Hf2GeN4 in I-42d, No. 122 (uniaxial [001] strain of +2.4%) was studied in DFT (LDA), where its average volume per atom equals 12 A^3/atom.